cubic ZnNi<sub>3</sub>O<sub>4</sub> [Pm-3m] by r²SCAN -> rigidity modulus 95 GPa, modulus of elasticity 248 GPa